DFT-PBEsol run on Pt3Zn2Si (R-3m) finished: cell parameter a = 5.390 Å, c = 10.88 Å, density = 13.55 g cm⁻³, mean NN distance = 2.476 Å, average distance between Zn and its 16 nearest neighbours = 3.015 Å
DFT-r2SCAN run on TiSrBaSe4 (P21/m) finished: cell parameter a = 7.125 Å, unit-cell parameter b = 7.069 Å, c = 8.971 Å
DFT-r2SCAN run on cubic perovskite FeSrO3 (Pm-3m), barium at the strontium position (Ba_Sr), 1-in-7 replacement finished: cell parameter a = 3.845 Å, mean distance between the dopant and its 12 nearest neighbours = 2.759 Å, volume change per atom = 1.361 %
DFT-HSE06 run on LiCaCl3 (R3c) finished: cell parameter a = 6.697 Å, c = 18.30 Å
DFT-r2SCAN run on Hf3Au2Al (Fd-3m), Ag substituting for Au, 1 in 8 finished: cell parameter a = 12.24 Å, mean distance between the dopant and its 12 nearest neighbours = 2.894 Å, volume change per atom = 0.054 %
DFT-r2SCAN run on WNbTa2C2 (P3m1) finished: cell parameter a = 3.102 Å, c = 9.725 Å
DFT-HSE06 run on Mg4SSe3 (Pmn21), arsenic at the sulfur position (As_S), 1-in-8 replacement finished: cell parameter a = 8.398 Å, unit-cell parameter b = 7.261 Å, c = 6.710 Å, mean distance between the dopant and its 4 nearest neighbours = 2.615 Å, volume change per atom = 0.664 %
DFT-r2SCAN run on WAs2 (C2/m), platinum at the tungsten position (Pt_W), 8.33% Pt-doped finished: cell parameter a = 9.065 Å, unit-cell parameter b = 3.439 Å, c = 7.651 Å, mean distance between the dopant and its 11 nearest neighbours = 2.910 Å, volume change per atom = 1.366 %